Calculations on TlBiSe2 in No. 166 (ε_biax = +1.2% in the (0001) plane) with DFT (PBEsol) yield an energy relative to the unstrained structure of 1.640 meV atom⁻¹ and an average in-plane normal stress (+ tensile, − compressive) of 0.771 GPa. Calculations on GeSiO4 in No. 216 with PBE0@PBE yield a calculated band-gap energy of 6.81 eV. Calculations on Cs2LiGaI6 in P4/mmm with SevenNet-l3i5 (machine-learned potential) yield a modulus of rigidity (Hill average) of 5.88 GPa, an E_Hill of 15.46 GPa, an elastic stiffness c11 of 24.54 GPa, an elastic stiffness c12 of 9.84 GPa, an elastic stiffness c13 of 9.15 GPa and an elastic stiffness c33 of 19.92 GPa. Calculations on InBNP in P-6m2 with PBE+D3(BJ) yield a lowest optical phonon frequency at Γ (imaginary shown as negative) of -140.4 cm^-1.